First-principles data

| compound | theory | remark | reaction threshold energy from thermochemistry at 0 K [eV] |
|---|---|---|---|
| reaction SiHClBrI(g) + e⁻ → SiHBrI⁺(g) + Cl(g) + 2e⁻ | B2GP-PLYP-D3(BJ)//ωB97X-D3(BJ) | not checked against measurements | 11.91 |
| RuH + O⁻ channel of DEA to gaseous Ru(O)H | PBE0-D3(BJ)//ωB97X-D3(BJ) | not checked against measurements | 3.42 |